Computed values

RhCu3H (Imma, #74)
functional: r2SCAN
ΔE_f: -0.01 eV atom⁻¹

Cu2Au5(31-2) surface (C2/c, #15)
functional: r2SCAN
surface energy γ: 1.00 J/m²

K2CuP (Cmcm, #63)
functional: r2SCAN+rVV10
ΔE_f: -0.43 eV atom⁻¹

Zn2V3O8 (P63mc, #186)
functional: spin-polarised G0W0@HSE06
E(lowest unoccupied d) − E_CBM (G₀W₀/HSE06): 0.00 eV

ScHfSi2(210) surface (P21/m, #11)
functional: r2SCAN
surface energy γ: 1.44 J/m²

zircon-type NbBO4
functional: DD-r2SCANH with spin-orbit coupling
smallest vertical gap relative to the band gap E_g, both from DD-r2SCANH: 0.02 eV

TiSnO4 (P-421m, #113)
functional: the RPA on the bulk modulus (on r2SCAN's orbitals)
bulk modulus K calculated within the RPA: 217 GPa

CaMo2O4 (Fd-3m, #227), u: 3.5, double counting: following, bands: pbesol, kelvin: 600
functional: PBEsol+DMFT at 600 K with U = 3.5 eV, paramagnetic
E_g (DMFT, paramagnetic): 1.48 eV
largest long-lived local moment along one axis in paramagnetic DMFT: 2.71 μ_B
highest DMFT-calculated instantaneous local moment along the quantization axis: 2.89 μ_B

Tb3Rh7Si4(10-1) surface (C2/m, #12)
functional: r2SCAN
surface energy γ: 1.84 J/m²

MgMnO3 ilmenite
functional: r2SCAN
ΔE_f: -2.46 eV atom⁻¹

SrAgSF (P4/nmm)
functional: HSE06
calculated band gap E_g: 2.32 eV

TiWP2(10-12) surface (P-3m1, #164)
functional: r2SCAN
WF: 4.22 eV

CuV2O6(011) surface (P-1, #2)
functional: r2SCAN
surface energy γ: 0.52 J/m²

Sc3Co8Sn (R3m, #160)
functional: r2SCAN
calculated band gap E_g: 0.00 eV

CaZn2 (P63/mmc, #194)
functional: r2SCAN
K_0: 55 GPa

Y5Ge3(0001) surface (P63/mcm, #193), alternative termination
functional: r2SCAN
surface energy γ: 1.20 J/m²